Computed values

ordered TiSi₀.₅Ge₀.₅ in C2/m ((001) plane strained biaxially by -1%) was studied in PET-MAD-S 1.6 (machine-learned potential), where its min. optical phonon freq. at Γ (imag. as negative) equals 56.05 cm⁻¹.

TiMoNi₂Si₂ in Pmc2₁ was studied in SevenNet-0 (machine-learned potential), where its min. optical phonon freq. at Γ (imag. as negative) equals 96.47 cm⁻¹.